{"compound": "gaseous AsCl2(OtBu)", "system": "name: (tert-butoxy)dichloroarsine", "method": "binary-encounter-Bethe (BEB) theory on G0W0 levels//ωB97X-D3(BJ)", "remark": "this method missed its lab check", "total electron-impact ionization cross section at the peak [Å²]": 23.5}